Calculated properties

PdNi₅Te₆Se₂ in R3m; mBEEF (remark: doubtful: it includes the strain energy of another functional's geometry); PdNi₅Se₈–PdNi₅Te₈ mixing energy (F4̄3m endmembers as reference) 15.93 meV/atom
PdNi5Te4Se4 in Imm2; mBEEF (remark: doubtful: it includes the strain energy of another functional's geometry); PdNi₅Se₈–PdNi₅Te₈ mixing energy (F4̄3m endmembers as reference) 21.12 meV/atom